Relaxed structures from a DFT study of Ca on Ga's site next to interstitial F in GaN (P63mc)

They can include metastable forms, forms that only their symmetry keeps from distorting, and reference structures, such as a clean host or a free molecule. Many lattices were held, and may come from another functional. Learned potentials proposed many of the starting structures, and made any amorphous part.

A supercell with the defect (1 Ca, 1 F, 35 Ga and 36 N atoms, charge -1, net moment 1 μB), relaxed in r2SCAN:
73
Lattice="-7.9599 2.7574 5.1846 7.9599 -2.7574 5.1846 4.7759 8.2721 5.1846" pbc="T T T"
N 0.031 1.848 1.937
Ga 1.592 0.91 2.613
Ga -1.589 0.972 2.566
N 6.388 -1.818 4.546
N 4.775 0.931 4.549
N -1.59 1.092 4.468
N -3.196 3.69 4.546
N 0.009 3.673 4.523
N 3.172 3.677 4.518
N 1.613 0.925 4.56
Ga 4.823 -0.903 5.192
Ga 0.002 1.837 5.17
Ga 6.363 1.831 5.181
Ga -3.165 1.86 5.179
Ga 3.187 1.855 5.191
Ga -1.583 4.564 5.18
Ga 1.578 4.578 5.157
Ga 4.731 4.597 5.188
Ga 3.184 7.368 5.154
N 4.763 -0.888 7.13
N -3.176 1.842 7.134
N -0.003 1.817 7.125
N 6.371 1.831 7.129
N 3.183 1.855 7.14
N 1.543 4.535 7.074
N -1.601 4.589 7.135
N 4.786 4.563 7.11
N -0.04 7.376 7.099
N 3.175 7.422 7.094
N 6.388 7.366 7.121
N -4.777 4.579 7.165
N 7.941 4.613 7.179
Ga 1.546 6.396 7.663
Ga -1.59 0.904 7.782
Ga 1.599 0.928 7.775
Ga 4.766 0.935 7.783
Ga 7.958 0.914 7.772
Ga -0.02 3.648 7.755
Ga -3.183 3.671 7.787
Ga 3.168 3.703 7.815
Ga 6.354 3.665 7.788
Ga 9.547 3.678 7.811
Ga -4.775 6.432 7.754
Ga -1.598 6.434 7.761
Ga 4.799 6.418 7.789
Ga 7.966 6.461 7.798
Ga 0.014 9.194 7.782
F 3.078 5.657 8.74
N 1.067 6.248 9.625
N 1.594 0.91 9.724
N -0.043 3.62 9.71
N 6.391 3.62 9.726
N 5.119 6.339 9.698
N -1.65 6.424 9.716
N 8.06 6.446 9.731
N -3.169 9.182 9.749
N 0.002 9.209 9.737
N 3.181 3.583 9.8
N 9.538 3.666 9.758
Ga 7.946 4.609 10.342
Ca 3.123 7.23 10.251
Ga 0.011 1.807 10.369
Ga 3.182 1.79 10.407
Ga 1.543 4.495 10.364
Ga 4.817 4.573 10.357
Ga -0.153 7.428 10.443
Ga 6.479 7.361 10.404
Ga -1.597 10.121 10.371
N 1.585 4.601 12.313
N 4.773 4.593 12.32
N 6.389 7.362 12.354
N 3.177 7.338 12.49
Ga 4.782 6.437 12.973

A supercell with the defect (1 Ca, 1 F, 35 Ga and 36 N atoms, charge -1, net moment 1 μB), relaxed in HSE06:
73
Lattice="-7.9599 2.7574 5.1846 7.9599 -2.7574 5.1846 4.7759 8.2721 5.1846" pbc="T T T"
N 0.031 1.849 1.936
Ga 1.593 0.91 2.611
Ga -1.589 0.973 2.564
N 6.387 -1.82 4.549
N 4.776 0.931 4.548
N -1.592 1.099 4.465
N -3.196 3.693 4.545
N 0.01 3.675 4.522
N 3.174 3.675 4.519
N 1.612 0.924 4.559
Ga 4.82 -0.904 5.19
Ga 0.001 1.84 5.167
Ga 6.363 1.83 5.18
Ga -3.165 1.866 5.177
Ga 3.186 1.853 5.189
Ga -1.583 4.566 5.178
Ga 1.579 4.574 5.155
Ga 4.733 4.594 5.188
Ga 3.187 7.367 5.153
N 4.763 -0.889 7.129
N -3.175 1.842 7.134
N -0.004 1.817 7.125
N 6.372 1.832 7.129
N 3.183 1.854 7.14
N 1.544 4.533 7.072
N -1.6 4.589 7.135
N 4.786 4.564 7.112
N -0.038 7.375 7.099
N 3.176 7.422 7.093
N 6.388 7.366 7.122
N -4.776 4.579 7.163
N 7.943 4.612 7.179
Ga 1.549 6.394 7.646
Ga -1.59 0.905 7.785
Ga 1.598 0.926 7.773
Ga 4.766 0.935 7.781
Ga 7.958 0.913 7.772
Ga -0.019 3.648 7.754
Ga -3.183 3.672 7.785
Ga 3.169 3.703 7.812
Ga 6.354 3.665 7.787
Ga 9.548 3.677 7.816
Ga -4.773 6.431 7.754
Ga -1.597 6.434 7.761
Ga 4.799 6.416 7.794
Ga 7.967 6.461 7.798
Ga 0.013 9.194 7.779
F 3.061 5.668 8.755
N 1.059 6.24 9.623
N 1.593 0.91 9.724
N -0.043 3.618 9.71
N 6.392 3.62 9.726
N 5.112 6.34 9.7
N -1.644 6.424 9.718
N 8.059 6.445 9.731
N 0.003 9.209 9.737
N 3.181 3.585 9.798
N 9.539 3.664 9.762
N -3.166 9.179 9.751
Ga 7.946 4.608 10.341
Ca 3.128 7.244 10.263
Ga 0.008 1.806 10.368
Ga 3.183 1.793 10.402
Ga 1.542 4.482 10.367
Ga 4.82 4.575 10.355
Ga -0.156 7.433 10.445
Ga 6.475 7.355 10.399
Ga -1.597 10.122 10.372
N 1.586 4.6 12.314
N 4.774 4.592 12.321
N 6.389 7.361 12.353
N 3.176 7.338 12.502
Ga 4.783 6.436 12.975

A supercell with the defect (1 Ca, 1 F, 35 Ga and 36 N atoms, charge -1, net moment 1 μB), relaxed in PBEsol:
73
Lattice="-7.9599 2.7574 5.1846 7.9599 -2.7574 5.1846 4.7759 8.2721 5.1846" pbc="T T T"
N 0.027 1.849 1.94
Ga 1.588 0.911 2.612
Ga -1.592 0.973 2.571
N 6.38 -1.811 4.544
N 4.767 0.931 4.549
N -1.592 1.085 4.473
N -3.206 3.682 4.549
N 0.005 3.678 4.53
N 3.151 3.681 4.518
N 1.604 0.928 4.561
Ga 4.818 -0.898 5.195
Ga -3.175 1.844 5.177
Ga -0.007 1.845 5.176
Ga 6.359 1.84 5.179
Ga 3.181 1.863 5.191
Ga -1.593 4.554 5.183
Ga 1.571 4.592 5.171
Ga 4.721 4.59 5.175
Ga 3.175 7.372 5.159
N 4.757 -0.892 7.13
N -3.179 1.84 7.134
N -0.006 1.826 7.13
N 6.366 1.824 7.13
N 3.177 1.851 7.139
N 4.793 4.547 7.094
N -1.607 4.589 7.135
N 1.545 4.552 7.093
N -0.045 7.375 7.104
N 3.176 7.422 7.098
N 6.394 7.371 7.114
N -4.781 4.578 7.169
N 7.935 4.609 7.171
Ga 1.54 6.411 7.734
Ga 4.813 6.405 7.741
Ga -1.593 0.904 7.777
Ga 1.592 0.934 7.781
Ga 4.761 0.933 7.785
Ga 7.957 0.917 7.775
Ga -3.188 3.669 7.787
Ga -0.02 3.66 7.765
Ga 3.169 3.7 7.815
Ga 6.359 3.659 7.779
Ga 9.545 3.683 7.795
Ga -4.789 6.434 7.755
Ga -1.604 6.434 7.769
Ga 7.964 6.451 7.786
Ga 0.008 9.19 7.789
F 3.175 5.635 8.727
N 1.582 0.91 9.726
N -0.043 3.632 9.715
N 6.393 3.612 9.723
N 9.535 3.673 9.75
N 1.155 6.305 9.659
N 5.201 6.296 9.663
N -1.682 6.424 9.713
N 8.048 6.443 9.727
N -0.009 9.201 9.737
N 3.169 3.579 9.804
N -3.18 9.184 9.752
Ca 3.182 7.205 10.225
Ga 0.007 1.82 10.373
Ga 3.171 1.788 10.41
Ga 4.813 4.538 10.359
Ga 1.54 4.55 10.36
Ga 7.947 4.601 10.35
Ga -0.141 7.389 10.416
Ga 6.494 7.384 10.422
Ga -1.599 10.117 10.363
N 1.577 4.601 12.317
N 4.765 4.595 12.317
N 6.382 7.366 12.358
N 3.178 7.341 12.473
Ga 4.773 6.437 12.979

A supercell with the defect (1 Ca, 1 F, 35 Ga and 36 N atoms, charge -1, net moment 1 μB), relaxed in RPBE:
73
Lattice="-7.9599 2.7574 5.1846 7.9599 -2.7574 5.1846 4.7759 8.2721 5.1846" pbc="T T T"
N 0.027 1.849 1.941
Ga 1.587 0.912 2.614
Ga -1.591 0.971 2.573
N 6.381 -1.812 4.544
N -1.59 1.072 4.477
N -3.204 3.678 4.549
N 0.005 3.676 4.529
N 3.149 3.681 4.515
N 1.604 0.93 4.562
N 4.768 0.932 4.55
Ga 4.822 -0.897 5.196
Ga -3.172 1.84 5.178
Ga -0.007 1.843 5.176
Ga 6.361 1.843 5.178
Ga 3.183 1.865 5.189
Ga -1.593 4.552 5.183
Ga 1.57 4.592 5.169
Ga 4.717 4.591 5.174
Ga 3.174 7.372 5.157
N 4.758 -0.893 7.132
N -3.178 1.84 7.134
N -0.006 1.826 7.129
N 3.179 1.849 7.137
N 6.367 1.824 7.129
N 4.793 4.547 7.093
N -1.607 4.59 7.136
N 1.545 4.552 7.092
N -0.048 7.379 7.1
N 3.176 7.421 7.098
N 6.395 7.373 7.111
N -4.781 4.577 7.172
N 7.935 4.611 7.174
Ga 1.536 6.416 7.726
Ga 4.816 6.41 7.736
Ga -1.592 0.904 7.776
Ga 1.592 0.936 7.781
Ga 4.762 0.932 7.786
Ga 7.958 0.917 7.774
Ga -3.186 3.669 7.788
Ga -0.02 3.661 7.764
Ga 3.169 3.693 7.814
Ga 6.357 3.659 7.779
Ga 9.545 3.684 7.795
Ga -4.789 6.434 7.752
Ga -1.604 6.435 7.767
Ga 7.964 6.454 7.788
Ga 0.009 9.19 7.789
F 3.173 5.629 8.738
N 1.582 0.91 9.725
N -0.043 3.631 9.714
N 6.392 3.61 9.722
N 9.534 3.674 9.75
N 1.148 6.309 9.659
N 5.204 6.301 9.665
N -1.684 6.426 9.711
N 8.051 6.446 9.728
N -0.008 9.202 9.737
N 3.169 3.569 9.807
N -3.181 9.184 9.751
Ca 3.181 7.205 10.234
Ga 7.944 4.604 10.346
Ga 0.008 1.819 10.373
Ga 3.172 1.78 10.414
Ga 1.542 4.548 10.357
Ga 4.81 4.536 10.357
Ga -0.146 7.395 10.421
Ga 6.499 7.39 10.427
Ga -1.599 10.117 10.36
N 1.578 4.603 12.314
N 4.764 4.597 12.315
N 6.382 7.367 12.362
N 3.178 7.341 12.467
Ga 4.773 6.437 12.977
